Calculated properties

Formula & Symmetry & System & Functional & Remark & Result \\
\hline
amorphous In-Ga-Zn oxide (In:Ga:Zn = 4:1:1) & - & O atom (neighbours Ga at 1.84 Å (which has 5 O), In at 2.09 Å (5 O), In at 2.17 Å (6 O)), defect-free, quenched sample 6, 1 eV broadening, energy scale calibrated to ZnO's measured peak & LAK with a full core hole on r2SCAN geometries & not checked against measurements; a learned potential made the glass & peak cross-section of the O K-edge absorption (1st of 2 peaks) 1.21 Mb; peak cross-section of the O K-edge absorption (2nd of 2 peaks) 0.70 Mb \\
amorphous Si$_{2}$N$_{2}$O surface with 1.7 NH$_{2}$/nm², 3.4 OH/nm² and 3.4 NH/nm² & - & etch step (*N)(*O)2SiF + HF(g) → (*O)2SiF2 + *NH (HF breaking the Si-N back bond), at the Si that starts bonded to F at 1.59, O at 1.62, O at 1.62 and N at 1.70 Å, whose 1.70 Å bond breaks, 1.18 nm² cell & transition-state theory on rev-vdW-DF2//r2SCAN+rVV10 & r2SCAN+rVV10 missed its lab check on barriers; its edge-sharing tetrahedra may be unusually reactive; one patch of a glass that a learned potential made; one site of one small amorphous model; the surface is metastable, as it has a lower form & log10 of the rate of crossing the barrier in s⁻¹ (from the gas at 1 Torr, per free site, 250 °C) -3.6; log10 of the rate of crossing the barrier in s⁻¹ (from the gas at 1 Torr, per free site, 600 °C) -1.0; log10 of the rate constant of crossing the barrier in s⁻¹ (from the adsorbed state, 25 °C) -10.7; log10 of the rate constant of crossing the barrier in s⁻¹ (from the adsorbed state, 250 °C) -0.6; log10 of the rate constant of crossing the barrier in s⁻¹ (from the adsorbed state, 600 °C) 4.8 \\
GaP & - & defect pair of a Si-for-Ga substitution and a N-for-P substitution, in its lowest form at each charge & DD-r2SCAN & not checked against measurements & relaxation volume (charge -1, Fermi level at the valence band top) -18.8 Å³; relaxation volume (charge -1, Fermi level at the conduction band bottom) -15.9 Å³; slope of the formation energy with tensile biaxial strain in the (001) plane (charge -1, Fermi level at the valence band top, minimum over orientations) 89 meV/%; slope of the formation energy with tensile biaxial strain in the (001) plane (charge -1, Fermi level at the valence band top, maximum over orientations) 187 meV/%; slope of the formation energy with tensile strain under uniaxial stress along [110] (charge -1, Fermi level at the valence band top, minimum over orientations) -39 meV/%; slope of the formation energy with tensile strain under uniaxial stress along [110] (charge -1, Fermi level at the valence band top, maximum over orientations) 126 meV/% \\
NH2NH adsorbed on Ru(0001) precovered with 3.1 Me-amd per nm² & - & 1.59 nm² cell, Me-amd: N,N'-dimethylacetamidinate & rev-vdW-DF2 & - & shortest bond from adsorbate N to surface Ru 2.11 Å; N-H bond length within the adsorbate 1.03 Å; N-N bond length within the adsorbate 1.45 Å \\
amorphous Ga-Zn-O with Ga:Zn = 1:2 & - & 10 non-hydroxyl O atoms (those within 4 Å of the defect) at interstitial H (charge -1; as a hydroxyl; nearest metals Zn at 2.2 Å, Zn at 2.4 Å, Zn at 2.4 Å, Zn at 2.4 Å and Zn at 2.7 Å) & r²SCAN & not checked against measurements; a learned potential made the glass; metals trap two of the electrons, and in HSE06 such forms are almost never as stable as charge +1; includes a lasting rearrangement of the glass; without the cell's charged background, about 0.2 eV higher per unit of positive charge & mean initial-state O 1s binding-energy shift (relative to the same atoms without the defect) 0.03 eV \\
excess fluorine atom in a-TaC & - & in one cell, at the most stable site, with nearby atoms Ta 2.08, Ta 2.34, Ta 2.40 Å away, without zero-point energy & r²SCAN & not checked against measurements; a site's energy may be too low, if the glass itself settled; a most stable site has a host atom moved to another place, and a lower one may have been missed; a learned potential made the glass & solution energy at the most stable site (per atom, from F2 gas) -3.82 eV \\
dimerized Si$_{0.5}$Ge$_{0.5}$(100)-(2×1) with all dimer atoms singly capped by hydrogen & - & etch step H2O2(g) → H2O (near the surface, with no covalent bond to it) + O (on the site's neighbour Si and a further Ge), with the surface's Si-Ge parted (the first reaction of H2O2 near the Si-Si back bond of (*Ge)(*GeH)(*Si)SiH), near the site: one Si that starts bonded to Si at 2.36, Si at 2.36, Si at 2.39 and Ge at 2.41 Å, 1.22 nm² cell & r2SCAN+rVV10 & this method missed its lab check on barriers; another bond may react more easily; one random arrangement of the alloy & activation barrier (from the adsorbed state) 0.70 eV; transition-state energy (relative to the separated reactants) 0.39 eV; reverse barrier 4.63 eV; overall barrier (largest rise from any state to a later one) 0.70 eV \\
Nb at the Ir Σ3 (112)[1$\bar{1}$0] symmetric tilt GB (fcc) & - & one solute atom per 0.72 nm² & r²SCAN & only its sign was checked against measurements & Rice-Wang change in the work of separation per solute atom (negative if embrittling) (solute left where the cleavage finds it) -0.02 eV; change in the work of separation per area (solute left where the cleavage finds it) 0.00 J/m² \\
Ta5N6 & P63/mcm & O migration by the interstitial mechanism, at the highest saddle for diffusion in three dimensions, O next to 3 Ta and 4 N, host N displaced off the lattice sites & r²SCAN & the real crystal is probably full of vacancies, unlike this ideal one & shortest O-Ta distance 1.90 Å; shortest O-N distance 2.17 Å; distance of O from the nearest ideal N site (a vacated one) 1.39 Å; length of O's hop 2.09 Å \\
TiN/o-Hf$_{0.5}$Zr$_{0.5}$O$_{2}$/TiN stack in short circuit ((001)-oriented Pca2_1 film, Ti-terminated (111) electrodes) & - & 8 cation planes thick, ordered alloy, rock-salt TiN strained to fit the film, abrupt single-domain model, polarization counted from cubic fluorite, polarized from bottom to top, with one added O atom between cation planes 5 and 6 from the bottom, one per 79 Å², neutral cell & r2SCAN+rVV10 & not checked against measurements; the added atom left the layer that it was put in; the film became distorted at an interface & distance from the added O to the nearest Zr (after relaxation) 2.11 Å; distance from the added O to the nearest O (after relaxation) 2.35 Å; distance from the added O to the nearest Hf (after relaxation) 2.08 Å \\
beta-Ga2O3 & C2/m & vanadium (V, which isn't a vacancy) on Ga's site, charge +1, spin 1/2, on the Ga site with 6 O at a mean 2.00 Å, about Cs symmetry, nucleus: Ga with 6 O at 1.93 to 2.08 Å, 3.07 Å from the atom with the most spin, mean of 2 alike & DD-PBE0 on HSE06 geometries & - & quadrupole coupling eQVzz/h of ⁶⁹Ga 15.4 MHz; net spin on the atom (in its Voronoi cell) 0.006 electrons \\
Ir(hfac)(CO)$_{2}$ + Si$_{2}$H$_{6}$ → Ir(SiH$_{3}$)$_{2}$(hfac)(CO)$_{2}$ (gas phase, oxidative addition) & - & hfac: hexafluoroacetylacetonate & ωB97X-D3(BJ) & - & reaction entropy at 298 K and 1 bar -160.1 J/(mol K); zero-point contribution to the reaction enthalpy 4.7 kJ/mol \\
Si$_{3}$H$_{8}$* dissociation into SiH$_{3}$SiHSiH$_{3}$* and H* on Si-terminated NbSi$_{2}$(10$\bar{1}$2) with 16.9 preadsorbed Nb atoms per nm² & - & 1.53 nm² cell & rev-vdW-DF2 & this method missed its lab check on clean surfaces' barriers; the surface itself rearranges; the layer rearranges into a lower form than its reference; the layer is metastable; only an estimate, as no saddle converged; a reactant or product has no intact minimum & energy of the transition state relative to the gas-phase reactant -2.45 eV; energy of the transition state less that on the clean surface, both relative to the gas -1.12 eV \\
NH$_{2}$/H-terminated AlN(10$\bar{1}$0) (one NH$_{2}$ on each surface Al, one H on each surface N) & - & band of the bend of NH bonded to Al and Hf (mixed with the antisymmetric Al-N stretch of NH bonded to three Al; the lower in wavenumber of 2 such; one mode per cell) at the reacting site after the step N-H* + Hf(NEtMe)4 → N-Hf(NEtMe)3* + HNEtMe, 0.9 nm² cell & r2SCAN+rVV10 & noisy force constants; the product may have lower forms & share of the named motion in the band 25 % \\
4H-SiC & - & defect pair of a missing C atom and a B-for-Si substitution, 4H polytype, charge 0, Cs symmetry, local vibrational mode: the 2nd highest of 2, mostly of atoms other than the defect's B, in a phonon gap & r²SCAN & - & share of the mode's kinetic energy (on a C 1.65 Å from the defect's B) 0.31; share of the mode's kinetic energy (on a nearby C, the higher in share of 2 such) 0.13; share of the mode's kinetic energy (on a nearby C, the lower in share of 2 such) 0.08; share of the mode's kinetic energy (on a C 1.64 Å from the defect's B, the higher in share of 2 such) 0.08; share of the mode's kinetic energy (on the defect's B) 0.04; share of the mode's kinetic energy (on a C 1.64 Å from the defect's B, the lower in share of 2 such) 0.03 \\
[Au(C$_{3}$H$_{4}$N$_{2}$)(OH)](aq) + C$_{3}$H$_{3}$N$_{2}$⁻(aq) ⇌ [Au(C$_{3}$H$_{3}$N$_{2}$)$_{2}$]⁻(aq) + H$_{2}$O & - & ligand, in any protonation state: pyrazole & DLPNO-CCSD(T)/CBS//B3LYP-D4 plus ωB97M-V/SMD solvation with no outer waters & the same calculation in ωB97M-V/SMD missed its lab check; the method's mean absolute error on like measurements is 9.5 log units & log10 of the binding constant at 25 °C 14.0 \\